Calculated properties

Cu$_4$Sb (copper antimonide) (I4/m, #87) by r²SCAN → lowest optical phonon frequency at Γ (imaginary shown as negative) 103.2 cm-1
CuIn intermetallic (P6$_3$/mmc, #194) by WC → lowest optical phonon frequency at Γ (imaginary shown as negative) 108.6 cm-1
PbGe$_4$S$_2$Se$_3$ (R3m, #160) by r²SCAN → lowest optical phonon frequency at Γ (imaginary shown as negative) 31.40 cm-1
PdMgF$_6$ (palladium magnesium fluoride) (R$\bar{3}$, #148), fixed PdZnF$_6$ cell by GGA-PBEsol → lowest optical phonon frequency at Γ (imaginary shown as negative) 130.8 cm-1
Ni$_7$Cu intermetallic (Fm$\bar{3}$m, #225), fixed Pd$_7$Cu cell by GGA-PBEsol → lowest optical phonon frequency at Γ (imaginary shown as negative) 71.88 cm-1
CdI2-type hafnium diselenide, uniaxially strained by -2.4% along [11$\bar{2}$0] by rev-vdW-DF2 → lowest optical phonon frequency at Γ (imaginary shown as negative) 91.25 cm-1
CsRbCd$_2$Bi$_2$ intermetallic (P4mm, #99), fixed CsRbMg$_2$Bi$_2$ cell by MACE-MPA-0 (machine-learned potential) → lowest optical phonon frequency at Γ (imaginary shown as negative) 33.57 cm-1
Li$_2$Zn intermetallic (Cmcm, #63) by HSE → lowest optical phonon frequency at Γ (imaginary shown as negative) 26.65 cm-1